## an extra Ir atom in hydrogenated amorphous silicon carbonitride (SiCN:H) with 21% H, charge +1, mean over cells
r2SCAN+rVV10 on r2SCAN geometries results
remark: not checked against measurements; the glass is a bond-switching model; a saddle is unconfirmed; the guest binds to a flaw of the glass in some cells; a lower path may be missing
migration barrier over 10 Å from the lowest-energy site: 5.89 eV

## decomposition of surface-bound CF into carbon and F adatoms on Ir(100)
r2SCAN+rVV10//rev-vdW-DF2 results
remark: not checked against measurements
ΔE of reaction with adsorbates at infinite separation: -0.15 eV

## amorphous phase of In-Ga-Zn-O with 10:1:1 cation stoichiometry, O atom (neighbours Ga at 1.91 Å (which has 4 O), In at 2.11 Å (5 O), In at 2.26 Å (6 O), In at 2.30 Å (6 O)), quenched structure 6, no defects
HSE06 ΔSCF on r2SCAN geometries results
remark: not checked against measurements; a learned potential made the glass
oxygen 1s core-level binding energy minus its mean value in the film without defects: 0.45 eV

## Si2 Ti1 (Fddd), V_Si–I complex, I with 5 Ti and 9 Si neighbors, incl. vacancy formation, μ_I from HI with H2 released, μ_Si from pure Si
RPBE on rescaled r2SCAN geometries results
remark: not checked against measurements
solution energy without ZPE correction: 2.94 eV
solution energy E_sol with r²SCAN ZPE: 2.97 eV

## O vacancy decorated with 2 F atoms in the interfacial region of Si4O5N2 on Si(001), depth in a-Si4O5N2 = 4.7 Å, relative to interface 1
HSE06 results
remark: one site in one model; its depth differs with its charge; not checked against measurements
E_B (positive = exothermic binding) from 2 atomic F, same charge 0 on both sides of the reaction: 12.50 eV
energy gained on binding 2 isolated fluorine atoms, Fermi level at mid-gap of Si: 12.50 eV
E_b relative to 2 isolated F atoms (E_b > 0 if bound), E_F at the conduction band minimum of Si: 12.50 eV

## the reactant complex of the gas-phase protolysis ReCl5 + H2O2 → Re(OOH)Cl4 + HCl, triplet
PW6B95-D3(BJ)//ωB97X-D3(BJ) results
remark: not checked against measurements; strong spin-orbit coupling is left out
ΔH(298 K) relative to separated reactants: -49.8 kJ/mol

## (001)Si/SiO2 structure at 1.5% equibiaxial compressive strain, added O atom (bonded to 2 Si at 1.61 to 1.62 Å with an angle of 157°; 4.1 Å into the amorphous SiO2 from the interface) at interstitial O (charge -1; spin moment 1 μB; 4.1 Å into the amorphous SiO2 from the interface) in a stack
PBEsol ΔSCF on HSE06 geometries results
remark: atoms' shifts narrowly missed their lab check; one small model of the interface; includes a wider rearrangement of the stack; atoms move off their sites; a lower structure may be missing; not converged with the cell's size
initial-state (IS) core-level shift ΔE_IS of O 1s, with the mean binding energy inside the defect-free amorphous SiO2 taken as zero: -0.28 eV

## Ru48Al12C40 with an amorphous structure, from a melt-quench simulation
r2SCAN on PBEsol geometries results
remark: some light atoms bonded to each other; a learned potential made the glass
rough fraction of the site-projected N(E_F) on Ru sites: 93 %
rough fraction of the site-projected N(E_F) on Al sites: 1 %
rough fraction of the site-projected N(E_F) on C sites: 6 %

## the reaction Al(N(CH3)2)(iPr-amd)* → Al(iPr-amd)* + N(CH3)2* on Al-terminated Ni2Al3(10-11), iPr-amd: N,N'-diisopropylacetamidinate
optB88-vdW//rev-vdW-DF2 results
remark: the same calculation in rev-vdW-DF2 missed its lab check
transition-state energy relative to the adsorbed reactant: 0.74 eV

## O_i near the a-Al2O3/a-In3GaZn2O8 interface, 2.7 Å into the amorphous In3GaZn2O8 from interface 1, bonded to 1 In + 1 O + 1 Zn at charge +1, bonded to 2 Ga + 1 In at charge -2
HISS results
remark: one site in one model; the glass itself may hold the carrier; the defect moves or rebonds away from this site; not converged with the cell's size; the same calculation in HSE06 missed its lab check
(0/-2) charge transition level above the VBM of amorphous In3GaZn2O8: 2.25 eV

## rhombohedral LaAlO3 (R-3c), Ge on La's site
r2SCAN with HSE06 band edges results
remark: this method missed its lab check
maximum stable charge state: 1 e
minimum stable charge state: -1 e

## non-crystalline In-Zn oxide of metal composition In:Zn = 1:5, O atom (of a hydroxyl; neighbours Zn at 1.97 Å (which has 4 O), Zn at 2.01 Å (4 O), Zn at 2.02 Å (4 O); H at 1.032 Å; 1.03 Å from the defect) at interstitial H (charge +1; as a hydroxyl; nearest metals Zn at 2.3 Å, Zn at 2.3 Å, Zn at 2.6 Å, Zn at 2.6 Å and Zn at 2.7 Å)
HSE06 on r2SCAN geometries results
remark: such values missed their lab check; a learned potential made the glass
¹⁷O quadrupolar coupling constant C_Q: 3.37 MHz
electric field gradient asymmetry parameter: 0.69

## Mo(110) with one threefold-site O atom per two top-layer Mo atoms (2×1 periodicity), O atom (in C12H10Co2O6; bonded to C; one of 5 alike) of reacted dicobalt hexacarbonyl tert-butylacetylene (rearranged), at a coverage of 0.55/nm²
r2SCAN on r2SCAN+rVV10 geometries results
remark: other products may be lower
O Bader charge (ground state): -1.14 e
net Bader charge of the core-ionized oxygen atom, core-hole charge included: -0.73 e
extra electrons in the adsorbate's Bader volumes with the core hole relative to the ground state (overestimate of charge transfer): 0.78
initial-state ΔBE(O 1s) range across like atoms (max − min): 0.61 eV

## α-Al2O3 (R-3c), interstitial Co, charge +2, spin 3/2, about Ci symmetry, nucleus: Al with 6 O at 1.83 to 2.01 Å, 3.69 Å from the atom with the most spin, mean of 2 alike
r2SCAN on HSE06 geometries results
net unpaired spin inside the atomic Voronoi polyhedron: 0.002 electrons

## the aqueous cleavage of the Hf-O bond of Hf(OH)3-OHf(OH)3 (a cluster model of HfO2) by water, 1 further explicit water, in pure water, hydrolysis
LC-ωPBE-D3(BJ)/SMD//B3LYP-D4 results
remark: this method missed its lab check; includes the metal's uptake of water; the metal may hold too few waters; forms with a further bridge, which can be much lower, were left out
Gibbs free energy of association of the separated reactants into the reactant complex at 25 °C: -34.2 kJ/mol
transition-state Gibbs energy with respect to the separated reactants (Hf–O scission, 25 °C): 11.8 kJ/mol
Gibbs free energy of the product complex relative to the separated reactants at 25 °C: 8.7 kJ/mol

## Al3 Ru2 (I4/mmm), C-vacancy pair (C_i–v_Ru)
r2SCAN + defect scattering theory results
remark: not checked against measurements; only metastable, as the same atoms are lower as a pair
direction-averaged residual resistivity per atomic percent in the dilute limit: 71.1 μΩ cm per at.%
specific residual resistivity along the a axis (dilute limit): 42.9 μΩ cm per at.%
c-axis residual resistivity per atomic percent in the dilute limit: 128 μΩ cm per at.%

## an extra Bi atom in hydrogenated amorphous silicon nitride (SiN:H) with 20% H, charge +1, mean over cells' lowest sites
r2SCAN results
remark: the glass is a bond-switching model; the guest binds to a flaw of the glass in some cells
QTAIM charge of Bi: 0.85 e
net spin magnetization: 0.0 μ_B

## non-crystalline In-Zn oxide of metal composition In:Zn = 5:1, In atom (bonded to 5 O and 1 H; to 5 O without the defect; 1.90 Å from the defect) at interstitial H (charge -1; as H on metal; nearest metals In at 1.8 Å, In at 1.9 Å, Zn at 2.2 Å, Zn at 3.5 Å and In at 3.5 Å)
HSE06 on r2SCAN geometries results
remark: such values missed their lab check, which had only other elements; a learned potential made the glass; usually not the lowest form at this charge
¹¹⁵In quadrupolar coupling constant C_Q: -223 MHz

## Al1 As1 (F-43m), primary As recoil, PKA bonded to 4 Al, 144-atom supercell, T = 0 K, recoil about 3° off [111] and 68° from the direction to a bonded neighbor, impact parameter 2.1 Å with the Al atom 4.2 Å ahead, single trajectory at a PKA energy of 14.3 eV
r2SCAN molecular dynamics results
E_pot(t = 6.73 fs) − E_pot(perfect crystal): 0.63 eV
E_pot(t = 8.63 fs) − E_pot(perfect crystal): 0.92 eV
E_pot(t = 12.48 fs) − E_pot(perfect crystal): 1.53 eV
E_pot(t = 18.46 fs) − E_pot(perfect crystal): 2.44 eV
E_pot(t = 26.83 fs) − E_pot(perfect crystal): 3.92 eV
E_pot(t = 41.07 fs) − E_pot(perfect crystal): 7.40 eV

## rutile TiO2 (P4_2/mnm), Cu substitutional on Ti (Cu_Ti), M_tot = 4 μ_B at q = +1, M_tot = 3 μ_B at q = 0
DD-r2SCAN results
remark: the same atoms are lower as another defect; depends on the cell's size; the host also self-traps holes; from an extrapolated curve; such barriers missed their lab check, and real ones can be far lower
classical h⁺ capture barrier (CCD curve crossing, q_initial = 0): 0.11 eV
Marcus barrier height for hole trapping at the defect with charge 0: 0.10 eV

## hydroxylated m-ZrO2(-111) slab with 4.5 bridge-bonded OH per nm² of surface, surface Zr atom (bonded to 7 O and H; 1.2 Å below the adsorbate-free surface's top heavy atom) beside intact adsorbed SiH2(NEt2)2, at a coverage of 0.75/nm²
r2SCAN ΔSCF on r2SCAN+rVV10 geometries results
remark: its lab check passed, but had no case like this; its calibration, in a metal, may not carry over; a bond of the surface opens; less sure for a transition metal in a compound
E_B(Zr 3d5/2) (adsorbate-free surface E_vac = 0, calibrated to one experimental line): 186.35 eV

## Mg1 Se4 Zn3 (P-43m), Rh substitutional on Mg (Rh_Mg), ordered alloy
r2SCAN with HSE06 band edges results
remark: a charge may not be stable
maximum stable charge state: 2 e

## Ga1 Sb1 (F-43m), Zn_i at the 90° Ga-core Shockley partial, Burgers vector 1/6⟨112⟩, line along ⟨110⟩, glide plane (111), core structure: glide set, with the double-period reconstruction, one defect per 17.3 Å of line
HSE06 on r2SCAN geometries results
remark: the same calculation in r2SCAN missed its lab check in Si; an electronic state is unsure
segregation energy to the dislocation with E_F at VBM + 0.1 eV, sign chosen so that positive means attraction: 1.25 eV
segregation energy to the dislocation with E_F at VBM + 0.68 eV, sign chosen so that positive means attraction: 0.79 eV

## reactant complex (RC) for the ligand-exchange reaction HfHI3 + BH3 → HfH2I2 + BH2I in the gas phase, in the singlet electronic state
ωB97X-D3(BJ) results
B–I distance (bond formed in the reaction): 4.02 Å
Mayer bond order for the boron–iodine bond established in the course of the reaction: 0.00